Calculated properties

Sn$_2$HfBa$_3$O$_9$ (P$\bar{3}$m1) by r2SCAN => Ba-projected mean phonon frequency 108 1/cm, Hf-projected mean phonon frequency 169 1/cm, Sn-projected mean phonon frequency 221 1/cm, O-projected mean phonon frequency 385 1/cm
Ca3AsN (Pnma) by r2SCAN => Ca-projected mean phonon frequency 185 1/cm, As-projected mean phonon frequency 114 1/cm, N-projected mean phonon frequency 400 1/cm
VZnSF$_5$ (P$\bar{1}$) by r²SCAN+U => Zn-projected mean phonon frequency 169 1/cm, V-projected mean phonon frequency 342 1/cm, S-projected mean phonon frequency 221 1/cm, F-projected mean phonon frequency 293 1/cm
CoSbS$_3$ (Pnma) by r2SCAN => Co-projected mean phonon frequency 242 1/cm, Sb-projected mean phonon frequency 107 1/cm, S-projected mean phonon frequency 264 1/cm
Cd$_2$Mg$_2$TeSe$_3$ (C2) by r²SCAN+rVV10 => Mg-projected mean phonon frequency 245 1/cm, Cd-projected mean phonon frequency 98 1/cm, Te-projected mean phonon frequency 105 1/cm, Se-projected mean phonon frequency 139 1/cm
Ti$_2$MnO$_5$ (Cmcm) by r²SCAN+U => Mn-projected mean phonon frequency 203 1/cm, Ti-projected mean phonon frequency 312 1/cm, O-projected mean phonon frequency 426 1/cm
sulvanite Cu3NbS4 (P-43m) by r2SCAN => Cu-projected mean phonon frequency 128 1/cm, Nb-projected mean phonon frequency 241 1/cm, S-projected mean phonon frequency 268 1/cm
TiFeBiSrO$_6$ (R3) by r²SCAN+U => Sr-projected mean phonon frequency 132 1/cm, Bi-projected mean phonon frequency 99 1/cm, Fe-projected mean phonon frequency 247 1/cm, Ti-projected mean phonon frequency 324 1/cm, O-projected mean phonon frequency 392 1/cm
ScZn2 (P63/mmc) by r2SCAN => Sc-projected mean phonon frequency 167 1/cm, Zn-projected mean phonon frequency 144 1/cm
MgCa$_5$Te$_6$ (C2/m) by r²SCAN+rVV10 => Ca-projected mean phonon frequency 162 1/cm, Mg-projected mean phonon frequency 146 1/cm, Te-projected mean phonon frequency 93 1/cm
CrCa$_2$SbO$_6$ (P2$_1$/m) by r²SCAN+U => Ca-projected mean phonon frequency 221 1/cm, Cr-projected mean phonon frequency 298 1/cm, Sb-projected mean phonon frequency 252 1/cm, O-projected mean phonon frequency 435 1/cm
Cu8O7 (Cm) by r2SCAN => arithmetic mean of the phonon frequencies 312 1/cm, Debye temperature θ$_D$ from the average phonon frequency 599 K, largest frequency gap in the phonon band structure 9 1/cm, ZPE 58.1 meV atom⁻¹, heat capacity per unit mass at constant volume and 298 K 0.484 J/(g K)
TiAl$_{10}$Ba$_3$O$_{20}$ (C2/m) by r2SCAN => Ba-projected mean phonon frequency 100 1/cm, Al-projected mean phonon frequency 463 1/cm, Ti-projected mean phonon frequency 324 1/cm, O-projected mean phonon frequency 479 1/cm
trithallium phosphate (P6$_3$) by r2SCAN => Tl-projected mean phonon frequency 56 1/cm, P-projected mean phonon frequency 606 1/cm, O-projected mean phonon frequency 449 1/cm
C$_2$H$_{12}$FeN$_{10}$O$_6$ (P$\bar{1}$) by r²SCAN+rVV10 => arithmetic mean of the phonon frequencies 1023 1/cm, Debye temperature θ$_D$ from the average phonon frequency 1963 K, largest frequency gap in the phonon band structure 1343 1/cm, ZPE 190.3 meV atom⁻¹, heat capacity per unit mass at constant volume and 298 K 1.04 J/(g K)
Ca2LaNbO6 (R3) by r2SCAN => Ca-projected mean phonon frequency 229 1/cm, La-projected mean phonon frequency 130 1/cm, Nb-projected mean phonon frequency 244 1/cm, O-projected mean phonon frequency 386 1/cm
GaCu$_2$BSe$_4$ (I$\bar{4}$) by r2SCAN => Cu-projected mean phonon frequency 124 1/cm, Ga-projected mean phonon frequency 177 1/cm, B-projected mean phonon frequency 516 1/cm, Se-projected mean phonon frequency 176 1/cm
LiMnF$_4$·H$_2$O (Pnma) by r²SCAN+U => Li-projected mean phonon frequency 334 1/cm, Mn-projected mean phonon frequency 304 1/cm, O-projected mean phonon frequency 387 1/cm, H-projected mean phonon frequency 1685 1/cm, F-projected mean phonon frequency 287 1/cm
hexagonal terbium indate (P6$_3$cm) by r2SCAN => Tb-projected mean phonon frequency 138 1/cm, In-projected mean phonon frequency 180 1/cm, O-projected mean phonon frequency 416 1/cm
boron monoselenide (R$\bar{3}$m) by r²SCAN+rVV10 => B-projected mean phonon frequency 622 1/cm, Se-projected mean phonon frequency 196 1/cm
anhydrite (anhydrous calcium sulfate) (Cmcm) by r2SCAN => Ca-projected mean phonon frequency 207 1/cm, S-projected mean phonon frequency 693 1/cm, O-projected mean phonon frequency 509 1/cm
CrCuSr$_2$O$_3$S (P4/nmm) by r2SCAN => Sr-projected mean phonon frequency 143 1/cm, Cu-projected mean phonon frequency 93 1/cm, Cr-projected mean phonon frequency 309 1/cm, O-projected mean phonon frequency 391 1/cm, S-projected mean phonon frequency 227 1/cm
laitakarite (Bi$_4$Se$_3$) (R$\bar{3}$m) by r²SCAN+rVV10 => arithmetic mean of the phonon frequencies 91 1/cm, Debye temperature θ$_D$ from the average phonon frequency 174 K, largest frequency gap in the phonon band structure 0 1/cm, ZPE 16.9 meV atom⁻¹, heat capacity per unit mass at constant volume and 298 K 0.160 J/(g K)
TeOF$_2$ (P2$_1$) by r²SCAN+rVV10 => Te-projected mean phonon frequency 184 1/cm, O-projected mean phonon frequency 475 1/cm, F-projected mean phonon frequency 264 1/cm